CH₃-terminated amorphous SiO₂ (4.1 Si-CH₃ nm⁻²), C atom (in a molecule with no bond to the surface; bonded to 2 H, O and C; one of 3 alike) of intact adsorbed (3-aminopropyl)triethoxysilane, coverage = 0.69/nm2 | r2SCAN ΔSCF on r2SCAN+rVV10 geometries (remark: not checked against measurements; one small patch, and a learned potential made the glass) | core-level C 1s binding-energy shift (relative to C bonded to 2 H, O and C in gaseous APTES): -0.20 eV | initial-state part of the C 1s shift (relative to C bonded to 2 H, O and C in gaseous APTES): 0.34 eV | final-state (screening) part of the C 1s shift (relative to C bonded to 2 H, O and C in gaseous APTES): -0.54 eV